When the reaction Hf(OiPr)4 → Hf(OiPr)3* + OiPr* (Hf(OiPr)4 = tetraisopropoxohafnium) at a full inhibitor layer of acetic acid (bound by AcOH → C2H3O2* + ½ H2; 6.7 per nm²) on bare Cu(111) (1.48 nm² cell, gas at 10 Pa) is calculated with transition-state theory on rev-vdW-DF2//r²SCAN+rVV10 (remark: not checked against measurements; a higher saddle may lie on the way; a surface atom is drawn up, over an unknown barrier; from a constrained structure, not a true saddle; the inhibitors move aside, over an unknown barrier; with estimated vibrations), the log10 of the rate constant of the reaction from the adsorbed state in s⁻¹ (250 °C) is -11.8.
We ran transition-state theory on optB88-vdW//r²SCAN+rVV10 on the reaction Ru(tmm)(CO)3 → C7H5O3Ru* + H* (by C-H scission; Ru(tmm)(CO)3 = tricarbonyl(trimethylenemethane)ruthenium) at a full inhibitor layer of butylsilane (bound by SiH3(nBu) → SiC4H10* + H2; 6.3 per nm²) on Ru (0001), bare (supercell area 1.57 nm², p<sub>gas</sub> = 10 Pa) (remark: not checked against measurements; a surface atom is drawn up, over an unknown barrier; from a constrained structure, not a true saddle; the reference layer relaxed to a lower form; with estimated vibrations) and found that its log10 of the rate constant of the reaction from the adsorbed state in s⁻¹ (250 °C) is -66.6.